DFT results

Calculations on the reaction of the OH⁻ anion with SiHF2–GeH3 (model compound for SiGe) that cleaves the Si–Ge linkage in water (with 3 extra explicit water molecules and 1 M etchant, via an associative route) with LC-ωPBE-D3(BJ)/SMD//B3LYP-D4 (remark: this method missed its lab check; the change with temperature is unreliable; rough, as its top isn't a saddle; ωB97M-V's barriers for Ge and SiGe are far above those from measured etch rates) yield a log10 of the Eyring rate per bond in s⁻¹ (80 °C, 1 mol/L of etchant) of 5.2. With DLPNO-CCSD(T)/CBS//B3LYP-D4 plus ωB97M-V/SMD solvation, we obtain for Ge–O bond cleavage in Ge(OH)3-OSiH3 (a cluster model of SiGe oxide) by HF in aqueous solution (with 3 extra explicit water molecules and 1 M etchant, via an associative route) (remark: this method missed its lab check; the change with temperature is unreliable) a log10 of the Eyring rate per bond in s⁻¹ (80 °C, 1 mol/L of etchant) of 4.1. With ωB97M-V/C-PCM//B3LYP-D4, we obtain for Si–H bond scission by HF(aq) in the SiH2(GeH3)–H cluster model of SiGe (with 3 extra explicit water molecules and 1 M etchant, via an associative route) (remark: this method missed its lab check; the change with temperature is unreliable) a log10 of the Eyring rate per bond in s⁻¹ (80 °C, 1 mol/L of etchant) of -2.3. With ωB97M-V/C-PCM//B3LYP-D4, we obtain for peracetic acid oxidation of the Si-H bond of SiHF2-H in water (3 more waters included explicitly, 1 mol dm⁻³ etchant, oxidation proceeds stepwise) (remark: this method missed its lab check; the change with temperature is unreliable) a log10 of the Eyring rate per bond in s⁻¹ (80 °C, 1 mol/L of etchant) of -1.7. Calculations on aqueous Si–O hydrolysis (cluster: Si(OH)F2-OSiH3, model for: SiO2, reagent: H2O, assisting species: NH3) (with 3 extra explicit water molecules and 1 M etchant, via an associative route) with r²SCAN-D4/SMD//B3LYP-D4 (remark: this method missed its lab check; the change with temperature is unreliable) yield a log10 of the Eyring rate per bond in s⁻¹ (80 °C, 1 mol/L of etchant) of 5.0. Calculations on the aqueous cleavage of the Si-O bond of Si(CH3)2(OSi(CH3)3)-OSi(CH3)3 by acid hydrolysis with H3O⁺ (3 additional explicit water molecules, 1 M etchant, direct pathway without adduct formation) with PBE0-D3(BJ)/SMD//B3LYP-D4 (remark: this method missed its lab check; the change with temperature is unreliable; the vibrations don't confirm a saddle; probably too high, as the hydronium must stay beside the bond) yield a log10 of the Eyring rate per bond in s⁻¹ (80 °C, 1 mol/L of etchant) of -2.3 and a log10 of the Eyring rate per bond in s⁻¹ (160 °C, 1 mol/L of etchant) of -1.3. With LC-ωPBE-D3(BJ)/SMD//B3LYP-D4, we obtain for the aqueous oxidation of the Si-As bond of Si(OH)3-AsH2 (a cluster model of arsenic-doped silicon) by HO2⁻ (3 further explicit waters, etchant at 1 mol/L, multistep oxidation) (remark: this method missed its lab check; the change with temperature is unreliable) a log10 of the Eyring rate per bond in s⁻¹ (80 °C, 1 mol/L of etchant) of 3.7. With LC-ωPBE-D3(BJ)/SMD//B3LYP-D4, we obtain for Si-Si bond scission (Si cluster model: Si(SiH3)F2-SiH3, etchant: aqueous HO2⁻, O-O bond unbroken) (with 3 extra explicit water molecules and 1 M etchant, via an associative route) (remark: this method missed its lab check; the change with temperature is unreliable; rough, as its top isn't a saddle) a log10 of the Eyring rate per bond in s⁻¹ (80 °C, 1 mol/L of etchant) of 1.9. Calculations on splitting of Si(CH3)2(OH)–OSiH3 (a cluster mimicking low-k organosilica) at the Si–O bond by H3PO4 under aqueous conditions (3 additional explicit water molecules, 1 M etchant, direct pathway without adduct formation) with LC-ωPBE-D3(BJ)/SMD//B3LYP-D4 (remark: this method missed its lab check; the change with temperature is unreliable) yield a log10 of the Eyring rate per bond in s⁻¹ (80 °C, 1 mol/L of etchant) of -3.0 and a log10 of the Eyring rate per bond in s⁻¹ (160 °C, 1 mol/L of etchant) of -2.1. Calculations on the Si–N bond-breaking step in wet etching of silicon nitride by aqueous OH⁻ (Si(NH2)-NH at one corner of a Si4(NH)6 cage cluster, H at the others) (with 3 extra explicit water molecules and 1 M etchant, via an associative route) with r²SCAN-D4/SMD//B3LYP-D4 (remark: this method missed its lab check; the change with temperature is unreliable; ωB97M-V's Si-N barriers are far below those from measured etch rates) yield a log10 of the Eyring rate per bond in s⁻¹ (80 °C, 1 mol/L of etchant) of 4.0. Calculations on the aqueous GeH2(OH)-TeGeH3 + HCl reaction (Ge–Te cleavage, GeTe cluster model) (adduct-free direct pathway, 1 M etchant as a preformed complex, 3 added explicit waters) with r²SCAN-D4/SMD//B3LYP-D4 (remark: this method missed its lab check; the change with temperature is unreliable) yield a log10 of the Eyring rate per bond in s⁻¹ (80 °C, 1 mol/L of preassociated etchant) of 3.0. Calculations on the splitting by F⁻, with water as the solvent, of the Ta–N bond in the TaO(OH)2-NHTaO(OH)2 cluster used to model the oxidised surface of a nitride of tantalum (3 additional explicit water molecules, 1 M etchant, pathway in which the metal first binds the incoming group) with ωB97M-V/C-PCM//B3LYP-D4 (remark: this method missed its lab check; the change with temperature is unreliable; the metal has fewer neighbors than in many solids, so may react far more easily than its film; the metal may hold too few waters; ωB97M-V's barriers on metals are below measured ones; forms with a further bridge, which can be much lower, were left out) yield a log10 of the Eyring rate per bond in s⁻¹ (80 °C, 1 mol/L of etchant) of 4.7.